Computed values

At the HSE06 level, the (001) face of Mo2WSi6 (space group Fmmm) (13.6 Å film) shows an electronic density of states near the Fermi level (within about 0.2 eV) of 0.188 states/eV per atom. According to PBEsol, a neutral Mg-on-Gd antisite in MgGd3AlS7 (space group P63) (24-atom cell) (remark: doubtful) has a total magnetization of the cell of 34.69 μB and a largest atomic spin magnetic moment of 6.929 μB.